Within rev-vdW-DF2, Sb substituting for one Al atom in the top layer of Al/Ru-terminated RuAl(110) (remark: this method missed its lab check on pure metals) is found to have a substitution energy of Sb for Al (Sb referenced to gas-phase SbH3 minus 3/2 H2, Al to solid Al) of -1.74 eV and an energy change on moving the impurity to this site from an equivalent site 4.2 Å below the surface of -1.38 eV.
Within BEEF-vdW on rescaled rev-vdW-DF2 geometries, Ni/Si-terminated NiSi(010) with one Si atom in the outermost plane replaced by Zn (crystal axes b, a, c in order of increasing length) (remark: the same calculation in rev-vdW-DF2 missed its lab check on pure metals) is found to have a reaction energy ΔE for host + Zn(s) → Zn-substituted host + Si(s) of 0.03 eV and an energy change on moving the impurity to this site from an equivalent site 5.0 Å below the surface of -0.64 eV.
one Zn atom in Ru(10-11) (substitutional site, top surface layer) was studied in BEEF-vdW on rescaled rev-vdW-DF2 geometries (remark: the same calculation in rev-vdW-DF2 missed its lab check on pure metals), where its reaction energy ΔE for host + Zn(s) → Zn-substituted host + Ru(s) equals -0.91 eV and its energy change on moving the impurity to this site from an equivalent site 4.4 Å below the surface equals -1.34 eV.
Within BEEF-vdW on rescaled rev-vdW-DF2 geometries, Ru substituting for one Si atom in the top layer of Si/Ti-terminated TiSi(210) (cell axes ordered b < c < a) (remark: the same calculation in rev-vdW-DF2 missed its lab check on pure metals) is found to have a reaction energy ΔE for host + Ru(s) → Ru-substituted host + Si(s) of 1.54 eV and an energy change on moving the impurity to this site from an equivalent site 5.0 Å below the surface of -0.02 eV.